Computed values

ligand-exchange pathway from AlF3 + Al(C2H5)3 to Al(C2H5)F2 + Al(C2H5)2F in the gas phase by r2SCAN-D4//ωB97X-D3(BJ) (remark: not checked against measurements) -> reaction enthalpy at 298 K -36.5 kJ/mol